1. Ti(NHMe)4, 150 °C: B3LYP-D3(BJ) energies with OrbMol vibrations in transition-state theory and a hole-coating simulation base-10 logarithm of the coverage fraction on the slower surface -1.41
2. Ti(NMe2)4, 250 °C: B3LYP-D3(BJ) energies with OrbMol vibrations in transition-state theory and a hole-coating simulation base-10 logarithm of the coverage fraction on the slower surface -3.50
3. Si(C(C(F)(F)F)(C(F)(F)F)C(F)(F)F)Cl3, 300 °C: B3LYP-D3(BJ) energies with OrbMol vibrations in transition-state theory and a hole-coating simulation base-10 logarithm of the coverage fraction on the slower surface -4.28
4. SiH3(NiPr2) (T = 100 °C): B3LYP-D3(BJ) energies with OrbMol vibrations in transition-state theory and a hole-coating simulation base-10 logarithm of the coverage fraction on the slower surface -9.25
5. SiH2(NMe2)(NEt2), 120 °C: B3LYP-D3(BJ) energies with OrbMol vibrations in transition-state theory and a hole-coating simulation base-10 logarithm of the coverage fraction on the slower surface -9.54